Calculated properties

crystal	symmetry	expt.	functional	remark	result
Bi16NiPtTi14O56	C2	-	r²SCAN	-	max. atomic moment 0.89 μ_B; magnetization 0.02 T
Be1 Ni6 Ta1	Fm-3m	-	r²SCAN	the magnetic order is undecided	max. atomic moment 0.12 μ_B; magnetization 0.07 T; magnitude of the spin polarisation P at the Fermi energy 72 %; energy of the lowest non-ferromagnetic order relative to the ferromagnetic state 3 meV per magnetic atom
Ni4 Y1 Zn1	P-6m2	-	r²SCAN	the magnetic order is undecided	max. atomic moment 0.08 μ_B; magnetization 0.03 T; magnitude of the spin polarisation P at the Fermi energy 23 %; energy of the lowest non-ferromagnetic order relative to the ferromagnetic state 0.0 meV per magnetic atom
Mg1 Ni1	P4/nmm	-	r²SCAN	the magnetic order is undecided	max. atomic moment 0.55 μ_B; magnetization 0.00 T; magnitude of the spin polarisation P at the Fermi energy 0.00 %; energy of the lowest non-ferromagnetic order relative to the ferromagnetic state -3.9 meV per magnetic atom
Hf1 Mo1 O6 Ta1	P-31c	-	r²SCAN+U+rVV10	-	max. atomic moment 1.71 μ_B; magnetization 0.00 T; energy of the lowest non-ferromagnetic order relative to the ferromagnetic state -6.4 meV per magnetic atom
Al3 Ru1 Sc2	P6₃/mmc	-	r²SCAN	the magnetic order is undecided	max. atomic moment 0.13 μ_B; magnetization 0.05 T; magnitude of the spin polarisation P at the Fermi energy 21 %; energy of the lowest non-ferromagnetic order relative to the ferromagnetic state 1 meV per magnetic atom
Fe2O3	Pbcn	Fe2O3 (hematite, R-3c): ordered moment = 4.9 μB (for Fe, bulk); Fe2O3 (maghemite): saturation magnetisation = 0.535 T	HSE	-	max. atomic moment 3.66 μ_B; magnetization 0.00 T; energy of the lowest non-ferromagnetic order relative to the ferromagnetic state -335 meV per magnetic atom
NaCrF6	P-1	-	r²SCAN+U+rVV10	the magnetic order is undecided	max. atomic moment 0.86 μ_B; magnetization 0.11 T; energy of the lowest non-ferromagnetic order relative to the ferromagnetic state 0.4 meV per magnetic atom
KBa4O4	I4/m	-	r²SCAN	the magnetic order is undecided	max. atomic moment 0.05 μ_B; magnetization 0.05 T
Sr7CrTa4V4O24	Cmm2	-	r²SCAN+U	-	max. atomic moment 3.00 μ_B; magnetization 0.00 T; energy of the lowest non-ferromagnetic order relative to the ferromagnetic state -25 meV per magnetic atom
Mn2 Sb1 Te1	P-6m2	-	r²SCAN	the magnetic order is undecided	max. atomic moment 4.21 μ_B; magnetization 0.00 T; magnitude of the spin polarisation P at the Fermi energy 0.00 %; energy of the lowest non-ferromagnetic order relative to the ferromagnetic state -2 meV per magnetic atom
Cs1 Fe1 Pt1 Sc4 Te2	P4/mmm	-	r²SCAN	the magnetic order is undecided	max. atomic moment 2.03 μ_B; magnetization 0.04 T; magnitude of the spin polarisation P at the Fermi energy 28 %; energy of the lowest non-ferromagnetic order relative to the ferromagnetic state 4 meV per magnetic atom
Fe4CoGeAs3	Cm	-	r²SCAN	the magnetic order is undecided	max. atomic moment 2.82 μ_B; magnetization 1.01 T; magnitude of the spin polarisation P at the Fermi energy 14 %
Ca3 Mn5 O18 Sr3 Ti1	I-4	-	r²SCAN+U	-	max. atomic moment 2.53 μ_B; magnetization 0.11 T; energy of the lowest non-ferromagnetic order relative to the ferromagnetic state -42 meV per magnetic atom
O12 Ru2 W3	Cmm2	-	r²SCAN	-	max. atomic moment 0.90 μ_B; magnetization 0.00 T; magnitude of the spin polarisation P at the Fermi energy 0.00 %
Co2 Mn2 Rh1 Sb2	P-4m2	-	r²SCAN	-	max. atomic moment 3.78 μ_B; magnetization 0.00 T; magnitude of the spin polarisation P at the Fermi energy 0.00 %; energy of the lowest non-ferromagnetic order relative to the ferromagnetic state -10 meV per magnetic atom
Fe1 Ge6 W2	Immm	-	r²SCAN	-	max. atomic moment 2.20 μ_B; magnetization 0.00 T; magnitude of the spin polarisation P at the Fermi energy 0.00 %; energy of the lowest non-ferromagnetic order relative to the ferromagnetic state -17 meV per magnetic atom
Al2 La1 Ni3	P4/nmm	-	r²SCAN	the magnetic order is undecided	max. atomic moment 0.06 μ_B; magnetization 0.03 T; magnitude of the spin polarisation P at the Fermi energy 1 %; energy of the lowest non-ferromagnetic order relative to the ferromagnetic state 0.2 meV per magnetic atom
CuTiS2	R3m	-	r²SCAN	the magnetic order is undecided	max. atomic moment 0.16 μ_B; magnetization 0.04 T; magnitude of the spin polarisation P at the Fermi energy 20 %; energy of the lowest non-ferromagnetic order relative to the ferromagnetic state -1 meV per magnetic atom
Cs1 Gd1 O2	R-3m	-	HSE	-	max. atomic moment 6.89 μ_B; magnetization 0.00 T; energy of the lowest non-ferromagnetic order relative to the ferromagnetic state -2 meV per magnetic atom
La3 Pd2	C2/m	-	r²SCAN	-	max. atomic moment 0.12 μ_B; magnetization 0.04 T; magnitude of the spin polarisation P at the Fermi energy 1 %; energy of the lowest non-ferromagnetic order relative to the ferromagnetic state 16 meV per magnetic atom
Co1 N1 Pt1	P4/mmm	-	r²SCAN	-	max. atomic moment 1.22 μ_B; magnetization 0.00 T; magnitude of the spin polarisation P at the Fermi energy 0.00 %; energy of the lowest non-ferromagnetic order relative to the ferromagnetic state -21 meV per magnetic atom
Gd7 O32 Ta8 Zr1	C2	-	r²SCAN	the magnetic order is undecided	max. atomic moment 6.88 μ_B; magnetization 0.39 T; energy of the lowest non-ferromagnetic order relative to the ferromagnetic state -1 meV per magnetic atom
Fe7 Mn1 O20 Y4	P2	-	r²SCAN+U	the magnetic order is undecided	max. atomic moment 3.75 μ_B; magnetization 0.03 T; magnitude of the spin polarisation P at the Fermi energy 8 %; energy of the lowest non-ferromagnetic order relative to the ferromagnetic state -66 meV per magnetic atom